DFT results

individual In atom on an uncovered TaC(100) substrate; r2SCAN+rVV10; d(ad–C), shortest, most stable site: 2.32 Å; z_ad − z_top(clean) at the lowest-energy site: 2.27 Å; q_Bader at the most stable adsorption site: 0.13 e; adatom local spin magnetic moment, magnitude, by Hirshfeld analysis at the energetically most favourable site: 0.00 μB